Computed values

## Si, O in an interstitial position paired with F in an interstitial position (Oᵢ–Fᵢ), charge +1, C1 but nearly Cs symmetry, local vibrational mode: the highest of 3, an asymmetric Si-O-Si stretch
RPBE at r2SCAN's lattice results
ω_harm (64-site cell, 1 k-point): 962 1/cm

## zinc-blende GaSb in F-43m, Zr on Ga's site, with the pure elements as reservoirs
r2SCAN+rVV10 with HSE06 band edges results
remark: an unsure finite-size correction; not checked against measurements
E_form (EF at midgap): 1.28 eV
q minimizing the formation energy E_f(q) at EF = Eg/2 above the VBM: 0.00 e

## MeOH adsorbed on bare NiSi(010), in the setting Pnma, whose b is the shortest axis, molecularly adsorbed at 0.89 per nm²
rev-vdW-DF2 results
remark: the thin slab distorts; the surface is metastable, as it has a lower form
shortest bond from adsorbate O to surface Si: 1.89 Å

## corundum-type Ga₂O₃
r2SCAN + Boltzmann transport (3- and 4-phonon and isotope scattering) results
remark: not checked against measurements
phonon thermal conductivity normal to the c-axis at room temperature: 16.0 W m⁻¹ K⁻¹
κph(300 K) along c: 17.0 W m⁻¹ K⁻¹
experiment: Ga2O3 (β, C2/m): thermal conductivity 0.2 W/(cm K)

## adsorbate-free Rh (111) facet, surface Rh atom (bonded to 9 Rh, and to Mg of the adsorbate; level with the adsorbate-free surface's top heavy atom; one of 3 alike) beside reacted MgCp2 (split into C5H5Mg (on Rh) and C5H5 (on Rh)), surface coverage 1.01 nm⁻²
r2SCAN ΔSCF on r2SCAN+rVV10 geometries results
remark: its lab check passed, but had no case like this; other products may be lower
Fermi-referenced Rh 3d5/2 XPS binding energy calibrated to a single measured peak: 306.80 eV
Rh 3d5/2 CLS relative to the substrate component: -0.42 eV
initial-state contribution to the Rh 3d5/2 core-level shift relative to the substrate peak: -0.51 eV
final-state (screening) contribution to the Rh 3d5/2 binding energy shift from the substrate line: 0.09 eV

## isolated neutral Rh–Lu atom pair, lowest-lying state found, unrestricted orbitals
scalar-relativistic ωB97M-V results
remark: unlike r2SCAN's
net number of unpaired electrons at 0.8 Å: 0.00

## reaction CN* → C* + N* on N/Ti-terminated TiN(100)
r2SCAN+rVV10//rev-vdW-DF2 results
remark: not checked against measurements
reaction energy relative to isolated adsorbed species, without coadsorbate interactions: 2.83 eV

## amorphous Al2SiO5, one triplet O2 molecule, at one cell's bottleneck, in a ring of 2 Al, 3 Si and 5 O atoms, centred 1.64 Å from the nearest atom of the undisturbed glass, closest contact O to Al 2.01 Å
transition-state theory on r2SCAN+rVV10 results
remark: not checked against measurements; a learned potential made the glass; the search can miss sites where the gas takes an electron or reacts; uncertain by an order of magnitude or more; a real film may be far more permeable
log10 P at 25 °C for that cell (dilute-gas permeability P in mol/(m·s·Pa)): -59.4
log10 P at 200 °C for that cell (dilute-gas permeability P in mol/(m·s·Pa)): -43.4
log10 P at 400 °C for that cell (dilute-gas permeability P in mol/(m·s·Pa)): -35.2
log10 P at 900 °C for that cell (dilute-gas permeability P in mol/(m·s·Pa)): -26.8